Computed values

Calculations on RuCoBi<sub>2</sub>O<sub>8</sub> (Cmmm, orthorhombic) (at 600 kelvin) with r2SCAN+U yield a median phonon MFP for thermal transport of 19 nm, a median heat-carrier speed of 2.9 km/s and a median τ of heat-carrying phonons of 5.6 ps.

Calculations on AlGaTe<sub>2</sub> (P-6m2, hexagonal) with r2SCAN+rVV10 and r2SCAN yield a centre of the most intense infrared absorption band of 262 cm-1, a maximum IR mode intensity of 338 km/mol, a total intensity of the IR-active modes of 571 km/mol and a highest longitudinal-optic (LO) polar mode frequency of 285 cm-1.

With r2SCAN+rVV10, we obtain for InSbS3 (Pnma) a F<sub>vib</sub> including zero-point energy at 50 K of 33 meV atom⁻¹, a F<sub>vib</sub> including zero-point energy at 100 K of 29 meV atom⁻¹, a F<sub>vib</sub> including zero-point energy at 200 K of 9 meV atom⁻¹, a F<sub>vib</sub> including zero-point energy at 298 K of -21 meV atom⁻¹, a F<sub>vib</sub> including zero-point energy at 600 K of -155 meV atom⁻¹ and a F<sub>vib</sub> including zero-point energy at 1000 K of -392 meV atom⁻¹.

Calculations on CdCa<sub>2</sub>P<sub>2</sub> (Cmc2<sub>1</sub>, orthorhombic) with DFT-r2SCAN (remark: signs depend on the cell's orientation) yield a piezoelectric constant e<sub>15</sub> of 0.07 C/m², a piezoelectric constant e<sub>24</sub> of -0.20 C/m², a piezoelectric constant e<sub>31</sub> of 0.13 C/m², a piezoelectric constant e<sub>32</sub> of -0.44 C/m² and a piezoelectric constant e<sub>33</sub> of 0.66 C/m².